HSE06 gives Ga-on-Al substitutional defect near the amorphous Al₂O₃/amorphous In₃GaZn₂O₈ heterointerface (distance to interface 1 = 5.1 Å, in a-Al₂O₃, O coordination number 5) (remark: one site in one model; shallow levels aren't counted) a most stable charge state over the full EF range of the a-In₃GaZn₂O₈ bandgap of 0.00 e.
r2SCAN gives Sn-on-In substitutional defect near the amorphous HfO₂/amorphous In₃GaZn₂O₈ heterointerface (distance to interface 2 = 0.9 Å, in a-In₃GaZn₂O₈, O coordination number 6) (remark: one site in one model; shallow levels aren't counted) a most stable charge state over the full EF range of the a-In₃GaZn₂O₈ bandgap of 1 e.